DFT results

Within DFT-PBEsol, RhZnTi4 in P4/nmm, No. 129 (+1.5% uniaxial strain along [110]) is found to have a density of electronic states g(E) within roughly 0.4 eV on either side of the Fermi level of 0.747 states/eV per atom, a strain-induced change in total energy of 1.416 meV atom⁻¹ and a σ_uniaxial (tensile > 0) of 2.327 GPa.